Calculated properties

CH2 adsorbed on Ir(111) precovered with 2.9 CH2CHCH2 per nm², 1.03 nm² cell by rev-vdW-DF2 → d$_{min}$(C–Ir), adsorbate C to surface Ir 2.07 Å, adsorbate C–H bond length 1.10 Å